DFT results

With LDA on r2SCAN+rVV10 geometries, we obtain for a w-Al0.67Sc0.33N(0001) capacitor (Mo(110) electrodes, shorted, V = 0) (8 cation planes thick, ordered alloy with zigzag chains of the rarer cation, bcc Mo strained to fit the film, abrupt single-domain model, with Ta in place of the metal of the electrode's first plane at its top interface) (remark: not checked against measurements; such voltages were far off in lab checks, mostly with the wrong sign) a built-in potential Vbi (n-type Schottky barrier at the top electrode minus that at the bottom, at D = 0) of -0.15 V.
Calculations on a w-Al0.67Sc0.33N(0001) capacitor (Pt(111) electrodes, shorted, V = 0) (8 cation planes thick, ordered alloy with zigzag chains of the rarer cation, fcc Pt strained to fit the film, single domain, with 1/3 O added for each outermost cation at its top interface) with LDA on r2SCAN+rVV10 geometries (remark: not checked against measurements; an interface reacted; such voltages were far off in lab checks, mostly with the wrong sign) yield a built-in potential Vbi (n-type Schottky barrier at the top electrode minus that at the bottom, at D = 0) of -0.64 V.
With TASK on r2SCAN+rVV10 geometries, we obtain for a shorted capacitor of wurtzite Al0.67Sc0.33N (0001) between Ti-ended TiN(111) electrodes (8 cation planes thick, ordered alloy with zigzag chains of the rarer cation, rock-salt TiN strained to fit the film, single domain, with Al in place of the metal of the electrode's first plane at its top interface) (remark: not checked against measurements; the electrode is strained by up to 5.6%; an interface reacted; such voltages were far off in lab checks, mostly with the wrong sign) a built-in potential Vbi (n-type Schottky barrier at the top electrode minus that at the bottom, at D = 0) of 0.01 V.
With TASK on r2SCAN+rVV10 geometries, we obtain for the short-circuited IrO2(100)/Pca2_1-Hf0.5Zr0.5O2(001)/IrO2(100) heterostructure with each electrode terminated by its O plane (8 cation planes thick, ordered alloy, rutile IrO2 strained to fit the film, abrupt single-domain model, polarization counted from cubic fluorite, with 1 O added for each outermost cation at its top interface) (remark: not checked against measurements; carriers spilled into the film in r2SCAN+rVV10, so barriers and fields reflect a pinned band edge, not the interface; such voltages were far off in lab checks, mostly with the wrong sign) a built-in potential Vbi (n-type Schottky barrier at the top electrode minus that at the bottom, at D = 0) of 2.02 V.
Calculations on a shorted capacitor of polar (Pca21) Hf0.5Zr0.5O2 (111) between Ru(0001) electrodes (6 cation planes thick, ordered alloy, hcp Ru strained to fit the film, single domain, polarization counted from cubic fluorite, with Ga in place of all the outermost cations and 1/2 O removed for each outermost cation at its top interface) with RPBE on r2SCAN+rVV10 geometries (remark: not checked against measurements; an interface reacted; such voltages were far off in lab checks, mostly with the wrong sign) yield a built-in potential Vbi (n-type Schottky barrier at the top electrode minus that at the bottom, at D = 0) of 0.43 V.
With PBEsol on r2SCAN+rVV10 geometries, we obtain for an orthorhombic (Pca2_1) Hf0.5Zr0.5O2(001) ferroelectric capacitor with W(110) electrodes at zero bias (8 cation planes thick, ordered alloy, bcc W strained to fit the film, single domain, polarization counted from cubic fluorite, with Ga in place of all the outermost cations and 1/2 O removed for each outermost cation at its top interface) (remark: not checked against measurements; an interface reacted; such voltages were far off in lab checks, mostly with the wrong sign) a built-in potential Vbi (n-type Schottky barrier at the top electrode minus that at the bottom, at D = 0) of 0.60 V.
With PBEsol on r2SCAN+rVV10 geometries, we obtain for a shorted capacitor of polar (Pca21) Hf0.5Zr0.5O2 (001) between Si-ended CoSi2(001) electrodes (8 cation planes thick, ordered alloy, fluorite-type CoSi2 strained to fit the film, abrupt single-domain model, polarization counted from cubic fluorite, with 1 O added for each outermost cation at its top interface) (remark: not checked against measurements; the electrode is strained by up to 5.1%; an electrode reconstructed; such voltages were far off in lab checks, mostly with the wrong sign) a built-in potential Vbi (n-type Schottky barrier at the top electrode minus that at the bottom, at D = 0) of -0.16 V.
Calculations on an orthorhombic (Pca2_1) Hf0.5Zr0.5O2(001) ferroelectric capacitor with Mo(110) electrodes at zero bias (8 cation monolayers, chemically ordered alloy, epitaxially strained bcc Mo, ideal abrupt monodomain, nonpolar reference cubic fluorite, Al substituted for the electrode metal in the plane next to the film at the top interface) with TASK on r2SCAN+rVV10 geometries (remark: not checked against measurements; an electrode reconstructed; such voltages were far off in lab checks, mostly with the wrong sign) yield a built-in potential Vbi (n-type Schottky barrier at the top electrode minus that at the bottom, at D = 0) of -0.67 V.
Calculations on the short-circuited TiN(111)/Pca2_1-HfO2(001)/TiN(111) heterostructure with each electrode terminated by its Ti plane (8 cation planes thick, rock-salt TiN strained to fit the film, abrupt single-domain model, polarization counted from cubic fluorite, with 1/2 O removed and 1/2 N added for each outermost cation at its top interface) with RPBE on r2SCAN+rVV10 geometries (remark: not checked against measurements; a band edge is near the Fermi level in r2SCAN+rVV10, so carriers may spill into the film; electrons in the film probably pin an interface's barrier; such voltages were far off in lab checks, mostly with the wrong sign) yield a built-in potential Vbi (n-type Schottky barrier at the top electrode minus that at the bottom, at D = 0) of -0.25 V.
With RPBE on r2SCAN+rVV10 geometries, we obtain for a shorted capacitor of polar (Pca21) ZrO2 (001) on Ti-ended TiN(111) and under Mo(110) (8 cation planes thick, rock-salt TiN and bcc Mo strained to fit the film, abrupt single-domain model, polarization counted from cubic fluorite) (remark: not checked against measurements; a band edge is near the Fermi level in r2SCAN+rVV10, so carriers may spill into the film; electrons in the film probably pin an interface's barrier; such voltages were far off in lab checks, mostly with the wrong sign) a built-in potential Vbi (n-type Schottky barrier at the top electrode minus that at the bottom, at D = 0) of 0.83 V.
Calculations on a shorted capacitor of wurtzite Al0.67Sc0.33N (0001) on Pt(111) and under Hf-ended HfN(111) (8 cation planes thick, ordered alloy with zigzag chains of the rarer cation, fcc Pt and rock-salt HfN strained to fit the film, abrupt single-domain model) with RPBE on r2SCAN+rVV10 geometries (remark: not checked against measurements; a band edge may be pinned at the Fermi level; such voltages were far off in lab checks, mostly with the wrong sign) yield a built-in potential Vbi (n-type Schottky barrier at the top electrode minus that at the bottom, at D = 0) of -1.22 V.
With RPBE on r2SCAN+rVV10 geometries, we obtain for a shorted capacitor of wurtzite Al0.67Sc0.33N (0001) between W(110) electrodes (8 cation planes thick, ordered alloy with zigzag chains of the rarer cation, bcc W strained to fit the film, abrupt single-domain model, with 1/3 N added for each outermost cation at its top interface) (remark: not checked against measurements; such voltages were far off in lab checks, mostly with the wrong sign) a built-in potential Vbi (n-type Schottky barrier at the top electrode minus that at the bottom, at D = 0) of 0.17 V.